Calculated properties

When NbO8ScTaY (P2) is calculated with PBE, the hole effective mass (harmonic mean over directions) is 2.027 m_0.
We ran PBE+D3 on vacancy-ordered double perovskite Br6Cs2Sn (remark: doubtful: it includes the strain energy of another functional's geometry) and found that its E_f is -1.53 eV per atom.
When a sheet of 1T-S2Ta (P-3m1) (5L) is calculated with LDA, the near-Fermi-level density of states (DOS, window half-width ≈ 0.2 eV) is 0.535 states/eV per atom.
We ran PBEsol on neutral In on the Sb site (In_Sb) (site 1 of 2) in a sheet of InSb2ScTe6 (calculated in a cell of 20 atoms) (remark: doubtful) and found that its IP is 5.04 eV.
When ordered Al0.75Ga0.25N (Pm-3m) is calculated with PBEsol, the unit-cell edge length a is 4.098 angstrom.
We ran PBEsol on neutral P on the Ga site (P_Ga) in cubic GaP (32-site supercell, μ_P at the P-rich limit) and found that its E_f is 1.92 eV.
We ran SevenNet-l3i5 (machine-learned potential) on a (11-20) slab of CCaFKO3 (P-6m2) (film thickness 12.9 Å) and found that its γ_surf is 0.43 J/m².
We ran HSE06@PBE on a (0001) slab of A-type Lu2O3 (P-3m1) (film thickness 17.2 Å) and found that its IP is 7.91 eV.